Computed values

Within rev-vdW-DF2//r²SCAN+rVV10, the reaction N-H* + RuCp2 → N-Ru(C5H5)* + CpH (first ligand exchange) on β-Si3N4(0001) with 6.0 NH2 and 6.0 NH per nm² (1.50 nm² cell) (remark: r2SCAN+rVV10 missed its lab check on barriers) is found to have an activation energy from the adsorbed state of 2.55 eV, a transition state energy with respect to the isolated reactants of 2.05 eV, a reverse barrier height with respect to the products in their adsorbed state of 0.57 eV and an overall energy barrier including desorption (largest rise from any state to a later one) of 3.07 eV.
The reaction SiH3CH3(g) → SiH3* + CH3* (dissociative adsorption) at two bonded surface atoms (bare Si and bare Si) on hydrogen-passivated silicon (110) surface outside the reaction site (1.25 nm² cell) was studied in HSE06-D3(BJ)//r²SCAN+rVV10 with a CCSD(T) cluster correction (remark: r2SCAN+rVV10 missed its lab check on barriers), where its activation energy from the adsorbed state equals 1.42 eV, its transition state energy with respect to the isolated reactants equals 0.94 eV, its activation energy of the reverse reaction equals 3.32 eV and its overall activation energy, largest rise from any state to a later one equals 1.42 eV.
The etch step *Al + *NH2 + HCl(g) → *Al-Cl + NH3(g) (HCl turning NH2 into NH3) on AlN(0001) surface with three quarters of its outermost Al atoms capped by NH2 and the remainder by NH3 (1.00 nm² cell) was studied in HSE06-D3(BJ)//r²SCAN+rVV10 (remark: not checked against measurements; a higher saddle may lie on the way; a lower path may exist; the polar slab has an unscreened field; the saddle covers only a later part of the step; the saddle may be that of another motion), where its energy barrier measured from the path's initial state equals 1.32 eV and its barrier height relative to the separated reactants equals 0.32 eV.
Within rev-vdW-DF2//r²SCAN+rVV10, the reaction GeH4(g) → GeH3* + H* (dissociative adsorption) at the two atoms of one dimer (bare Si and bare Si) on Si0.5Ge0.5 (001) surface, 2×1 reconstruction, no adsorbates (2.46 nm² cell) (remark: r2SCAN+rVV10 missed its lab check on barriers; one random arrangement of the alloy) is found to have an activation energy from the adsorbed state of 0.37 eV, a transition state energy with respect to the isolated reactants of 0.06 eV and an activation energy of the reverse reaction of 2.11 eV.
Within r²SCAN+rVV10, the reaction Si(nPr)Cl3 → SiC3H7* + Cl* + Cl* + Cl* (Si(nPr)Cl3 = trichloro(propyl)silane) on bare Ru(0001) surface (1.01 nm² cell) (remark: this method missed its lab check on barriers) is found to have an activation barrier from the adsorbed state of 0.65 eV and a TS energy relative to separated reactants of -0.46 eV.
The etch step (*O)2SiF2 + HCl(g) + H2O(g) → (*O)SiClF2 + *OH + H2O(g) (HCl breaking the Si-O back bond, with H2O as the proton's relay; once the site has reacted with 1 HF) on α-cristobalite SiO2(101) with a single-silanol density of 4.9 × 10^14 cm⁻² (1.63 nm² cell) was studied in ωB97M-V//r²SCAN+rVV10 with a CCSD(T) cluster correction (remark: r2SCAN+rVV10 missed its lab check on barriers; a higher saddle may lie on the way; the saddle covers only a later part of the step; the saddle covers only part of the step), where its activation barrier relative to the initial state equals 1.09 eV, its TS energy relative to separated reactants equals 0.40 eV and its energy barrier of the back reaction from the adsorbed products equals 0.57 eV.
The reaction Ru(tmm)(CO)3 → Ru(tmm)(CO)2* + CO (Ru(tmm)(CO)3 = tricarbonyl(trimethylenemethane)ruthenium) on amorphous InGaZnO4 with 6.9 OH per nm² (1.16 nm² cell) was studied in HSE06-D3(BJ)//r²SCAN+rVV10 (remark: r2SCAN+rVV10 missed its lab check on barriers; one patch of a glass that a learned potential made; the slab has a lower form), where its activation barrier from the adsorbed state equals 1.61 eV and its TS energy relative to separated reactants equals 0.72 eV.
Within rev-vdW-DF2//r²SCAN+rVV10, the reaction ethanedithiol → C2H5S2* + H* (by S-H scission; ethanedithiol = 1,2-ethanedithiol) on amorphous Al2O3 with 7.2 OH per nm² (1.11 nm² cell) (remark: r2SCAN+rVV10 missed its lab check on barriers; one patch of a glass that a learned potential made; the slab has a lower form) is found to have an activation barrier from the adsorbed state of 0.67 eV and a TS energy relative to separated reactants of -0.32 eV.
Within optB88-vdW//r²SCAN+rVV10, the reaction [C5H14NSi]* + Mo(NtBu)2(NMe2)2 → NMe2* + [C5H14NSi]Mo(NtBu)2(NMe2)* (Mo(NtBu)2(NMe2)2 = bis(tert-butylimido)bis(dimethylamido)molybdenum) at a full inhibitor layer of (dimethylamino)trimethylsilane (bound by SiMe3(NMe2) → SiC5H14N* + ½ H2; 2.0 per nm²) on bare W(110) surface (1.48 nm² cell) (remark: not checked against measurements; its electronic state is in doubt) is found to have an activation barrier from the adsorbed state of 2.26 eV.
The reaction O-H* + O-Hf(MeCp)2(OMe)* → (O)2Hf(MeCp)2* + MeOH (later ligand exchange; following O-H* + Hf(MeCp)2Me(OMe) → O-Hf(MeCp)2(OMe)* + CH4; the grafted Hf is bonded to one O of the surface) on m-HfO2(-111) surface with mixed hydroxylation, 2.3 bridging and 2.3 terminal OH per nm² (1.31 nm² cell) was studied in rev-vdW-DF2//r²SCAN+rVV10 (remark: r2SCAN+rVV10 missed its lab check on barriers; other bonds change too), where its forward reaction barrier, Ea,fwd equals 1.30 eV, its reverse barrier height with respect to the products in their adsorbed state equals 0.01 eV and its overall energy barrier including desorption (largest rise from any state to a later one) equals 1.80 eV.
The reaction Ru(chd)(CO)3 → C9H7O3Ru* + H* (by C-H scission, on the surface's metal atoms; Ru(chd)(CO)3 = tricarbonyl(1,3-cyclohexadiene)ruthenium) on clean (100) surface of TiN (1.16 nm² cell) was studied in r²SCAN+rVV10 (remark: this method missed its lab check on barriers; a higher saddle may lie on the way), where its activation barrier from the adsorbed state equals 1.26 eV and its TS energy relative to separated reactants equals -0.35 eV.
The etch step Cl2(g) → Cl (on 1 As) + Cl (on 1 Ga) (Cl2 breaking its Cl-Cl bond) on adsorbate-free GaAs(110) (1.35 nm² cell) was studied in r²SCAN+rVV10 (remark: not checked against measurements; a barrierless path may exist), where its activation barrier relative to the initial state equals 0.03 eV, its TS energy relative to separated reactants equals -0.66 eV and its activation energy of the reverse reaction equals 2.23 eV.
Within r²SCAN+rVV10, the reaction Si(OH)(OtBu)3 → Si(OH)(OtBu)2* + OtBu* (Si(OH)(OtBu)3 = tris(tert-butoxy)(hydroxy)silane) on bare Mo(110) (1.12 nm² cell) (remark: this method missed its lab check on barriers; crowded by its periodic images; the adsorbed molecule has a nearly broken bond) is found to have an activation barrier from the adsorbed state of 0.26 eV.
The reaction GaCl3(g) → GaCl2* + Cl* (dissociative adsorption; GaCl2 goes to the Ga atom and Cl to the N atom) at two bonded surface atoms (bare Ga and bare N) on clean (11-20) surface of GaN (1.14 nm² cell) was studied in HSE06-D3(BJ)//r²SCAN+rVV10 (remark: r2SCAN+rVV10 missed its lab check on barriers; a lower path may exist; its electronic state is in doubt), where its activation energy from the adsorbed state equals 3.62 eV and its transition state energy with respect to the isolated reactants equals 0.25 eV.
The reaction BuPO3H2 → C4H10O3P* + H* (by C-H scission; BuPO3H2 = butylphosphonic acid) on bare Pt(111) (1.07 nm² cell) was studied in RPBE//r²SCAN+rVV10 (remark: r2SCAN+rVV10 missed its lab check on barriers; its electronic state is in doubt), where its activation barrier from the adsorbed state equals 1.22 eV and its TS energy relative to separated reactants equals 1.52 eV.
The reaction H* + H* → H2(g) (recombinative desorption) at neighbouring atoms of two dimers in one row (Ge-H and Ge-H) on otherwise clean 2×1-reconstructed Ge(001) under an in-plane strain of −3.0% (2.41 nm² cell) was studied in HSE06-D3(BJ)//r²SCAN+rVV10 (remark: r2SCAN+rVV10 missed its lab check on barriers; a state with two lone dangling bonds may have a lower, spin-polarized form; its electronic state is in doubt), where its forward reaction barrier, Ea,fwd equals 1.97 eV and its reverse barrier height with respect to the products in their adsorbed state equals 1.01 eV.
Within RPBE//r²SCAN+rVV10, the reaction C (second layer) + Si (top layer) → C (top layer) + Si (second layer) (direct exchange between the top two layers; the two bonded atoms swap places directly, with no adatom or vacancy to help) on clean Si(001)-2×1, strained by −1.5% in its plane (2.29 nm² cell) (remark: not checked against measurements; a bare dimer is flat rather than buckled in some state) is found to have a forward reaction barrier, Ea,fwd of 2.29 eV and an activation energy of the reverse reaction of 2.44 eV.
Within r²SCAN on r²SCAN+rVV10 geometries, the reaction As-Se + H2O → As-OH + H-Se of one molecule with one As-Se bond in As2Se3 in non-crystalline form (at the bond with the lowest transition state found) (remark: barely checked against measurements; a learned potential made the glass; probably about 0.2 eV too low, to judge by coupled cluster on molecules; the molecule may have easier ways to react) is found to have an activation energy relative to the molecule's lowest-energy state next to the bond of 0.64 eV.